6-cation-layer rutile (P42/mnm) GeO₂(110) slab in vacuum, 2×1 cell, bare, doped with 2 Y for Ge and 1 O vacancy per 36 Å² cell, dopants in the second cation layer by one-shot HSE06 on r2SCAN+rVV10 orbitals and geometries (remark: the same calculation in r2SCAN+rVV10 missed its lab check) -> Y segregation energy relative to the slab centre (negative if favourable) 0.025 eV per Y